Simulation summary

According to SCAN, cubic Al3BP4 in P-43m (remark: doubtful: it includes the strain energy of another functional's geometry) has a ΔH_mix relative to BP (F-43m) and AlP (F-43m) of 174.4 meV per atom.
According to WC, cubic AlB3P4 in P-43m has a ΔH_mix relative to BP (F-43m) and AlP (F-43m) of 257.8 meV per atom.